Crystal, Functional, Remark, Result
single Ru adatom on a bilayer of Pt adopting the in-plane lattice of Ru(0001), transition-state theory on RPBE with r2SCAN+rVV10's prefactor, "not checked against measurements; the adatom is metastable, as it's lower once it enters or rearranges the surface; the added element's arrangement is assumed", hopping rate per path in the easiest direction at 25 °C 4.2e+09 s⁻¹; hopping rate per path in the easiest direction at 100 °C 1.5e+10 s⁻¹; hopping rate per path in the easiest direction at 250 °C 6.5e+10 s⁻¹
individual Ir adatom on the (100) face of iridium, transition-state theory on RPBE with r2SCAN+rVV10's prefactor, the same calculation in r2SCAN+rVV10 missed its lab check on barriers, hopping rate per path in the easiest direction at 25 °C 1.7e-06 s⁻¹; hopping rate per path in the easiest direction at 100 °C 0.0075 s⁻¹; hopping rate per path in the easiest direction at 250 °C 100 s⁻¹; hopping rate per path in the easiest direction at 400 °C 20000 s⁻¹
single Cu adatom on clean TiC(100), transition-state theory on r2SCAN+rVV10, this method missed its lab check on barriers, hopping rate per path in the easiest direction at 25 °C 2.9e+08 s⁻¹; hopping rate per path in the easiest direction at 100 °C 1.3e+09 s⁻¹; hopping rate per path in the easiest direction at 250 °C 7.8e+09 s⁻¹; hopping rate per path in the easiest direction at 400 °C 2.1e+10 s⁻¹
isolated Mo adatom on Cu(100) under 1.5% biaxial tensile strain, transition-state theory on RPBE with r2SCAN+rVV10's prefactor, not checked against measurements, hopping rate per path in the easiest direction at 25 °C 27000 s⁻¹; hopping rate per path in the easiest direction at 100 °C 1.1e+06 s⁻¹; hopping rate per path in the easiest direction at 250 °C 7.4e+07 s⁻¹; hopping rate per path in the easiest direction at 400 °C 7.7e+08 s⁻¹
single cobalt atom on the (100) face of rhodium, transition-state theory on r2SCAN+rVV10, this method missed its lab check on barriers; the program warned about an electronic state, hopping rate per path in the easiest direction at 25 °C 0.073 s⁻¹; hopping rate per path in the easiest direction at 100 °C 42 s⁻¹; hopping rate per path in the easiest direction at 250 °C 58000 s⁻¹; hopping rate per path in the easiest direction at 400 °C 3.2e+06 s⁻¹
single Mo adatom on Ta(110) with 0.25 ML Cu substituted into the top layer, transition-state theory on PBEsol with r2SCAN+rVV10's prefactor, not checked against measurements; the added element's arrangement is assumed, hopping rate per path in the easiest direction at 25 °C 3.5e-10 s⁻¹; hopping rate per path in the easiest direction at 100 °C 1e-05 s⁻¹; hopping rate per path in the easiest direction at 250 °C 1.2 s⁻¹; hopping rate per path in the easiest direction at 400 °C 790 s⁻¹
a single W adatom on W(110) with Mn in a quarter of its top layer, transition-state theory on PBEsol, not checked against measurements; the added element's arrangement is assumed, hopping rate per path in the easiest direction at 25 °C 1.3e-15 s⁻¹; hopping rate per path in the easiest direction at 100 °C 3.8e-10 s⁻¹; hopping rate per path in the easiest direction at 250 °C 0.00065 s⁻¹; hopping rate per path in the easiest direction at 400 °C 1.9 s⁻¹
a single Fe adatom on Co(0001), transition-state theory on RPBE, the same calculation in r2SCAN+rVV10 missed its lab check on barriers, hopping rate per path in the easiest direction at 25 °C 1.4e+10 s⁻¹; hopping rate per path in the easiest direction at 100 °C 3.9e+10 s⁻¹
"a single Si adatom on bare CoSi2(111), ending in a Si-Co-Si trilayer", transition-state theory on r2SCAN+rVV10, this method missed its lab check on barriers, hopping rate per path in the easiest direction at 25 °C 0.044 s⁻¹; hopping rate per path in the easiest direction at 100 °C 32 s⁻¹; hopping rate per path in the easiest direction at 250 °C 59000 s⁻¹; hopping rate per path in the easiest direction at 400 °C 3.8e+06 s⁻¹
single Mo adatom on a bilayer of Nb adopting the in-plane lattice of Mo(110), transition-state theory on RPBE with r2SCAN+rVV10's prefactor, not checked against measurements; the added element's arrangement is assumed, hopping rate per path in the easiest direction at 25 °C 4.8e+07 s⁻¹; hopping rate per path in the easiest direction at 100 °C 4e+08 s⁻¹; hopping rate per path in the easiest direction at 250 °C 4.5e+09 s⁻¹; hopping rate per path in the easiest direction at 400 °C 1.7e+10 s⁻¹
single tungsten adatom on the clean tantalum-terminated (0001) surface of θ-TaN, transition-state theory on r2SCAN+rVV10 with rev-vdW-DF2's prefactor, this method missed its lab check on barriers; the slab's magnetism may be an artefact, hopping rate per path in the easiest direction at 25 °C 670000 s⁻¹; hopping rate per path in the easiest direction at 100 °C 1.3e+07 s⁻¹; hopping rate per path in the easiest direction at 250 °C 3.9e+08 s⁻¹; hopping rate per path in the easiest direction at 400 °C 2.6e+09 s⁻¹
a single Cu adatom on Pd(110), transition-state theory on RPBE with PBEsol's prefactor, the same calculation in r2SCAN+rVV10 missed its lab check on barriers; the slab's magnetism may be an artefact, hopping rate per path in the easiest direction at 25 °C 5.3e+06 s⁻¹; hopping rate per path in the easiest direction at 100 °C 7.3e+07 s⁻¹; hopping rate per path in the easiest direction at 250 °C 1.5e+09 s⁻¹; hopping rate per path in the easiest direction at 400 °C 7.8e+09 s⁻¹
individual Al adatom on the (111) face of aluminum, transition-state theory on r2SCAN+rVV10, "this method missed its lab check on barriers; only a scale, as the barrier is under 3 kT", hopping rate per path in the easiest direction at 25 °C 5.3e+11 s⁻¹; hopping rate per path in the easiest direction at 100 °C 7.7e+11 s⁻¹; hopping rate per path in the easiest direction at 250 °C 1.2e+12 s⁻¹; hopping rate per path in the easiest direction at 400 °C 1.5e+12 s⁻¹
single N adatom on clean AlN(101̄0), transition-state theory on PBEsol with r2SCAN+rVV10's prefactor, the same calculation in r2SCAN+rVV10 missed its lab check on barriers; assumes that the spin changes freely along the path, hopping rate per path in the easiest direction at 25 °C 1.2e-22 s⁻¹; hopping rate per path in the easiest direction at 100 °C 1.4e-15 s⁻¹; hopping rate per path in the easiest direction at 250 °C 1.7e-07 s⁻¹; hopping rate per path in the easiest direction at 400 °C 0.0052 s⁻¹
single ruthenium atom on the (110) face of niobium, transition-state theory on PBEsol with r2SCAN+rVV10's prefactor, the same calculation in r2SCAN+rVV10 missed its lab check on barriers, hopping rate per path in the easiest direction at 25 °C 2800 s⁻¹; hopping rate per path in the easiest direction at 100 °C 150000 s⁻¹; hopping rate per path in the easiest direction at 250 °C 1.5e+07 s⁻¹; hopping rate per path in the easiest direction at 400 °C 1.9e+08 s⁻¹
single Rh adatom on bare wurtzite ZnO(10-10), transition-state theory on rev-vdW-DF2 with r2SCAN+rVV10's prefactor, the same calculation in r2SCAN+rVV10 missed its lab check on barriers, hopping rate per path in the easiest direction at 25 °C 2.4e+07 s⁻¹; hopping rate per path in the easiest direction at 100 °C 2.3e+08 s⁻¹; hopping rate per path in the easiest direction at 250 °C 3e+09 s⁻¹; hopping rate per path in the easiest direction at 400 °C 1.2e+10 s⁻¹